Simulation summary

Formula & Symmetry & Case & Method & Result \\
\hline
YScGa6N8 & #12 & - & PBEsol & E_form -0.5 eV per atom \\
Ge2CO2 & #119 & -2% biaxial strain in the (001) plane & PBE+D3(BJ) & calculated lowest direct bandgap 1.546 eV \\